{"formula": "monoclinic Pt2Se3S", "sg": "No. 10", "xc": "BEEF-vdW", "remark": "doubtful: it relaxed to a cell whose proportions differ from the given one's by over 8%", "ΔE_mix vs. R-3m PtS2 and R-3m PtSe2 [meV per atom]": 6.433}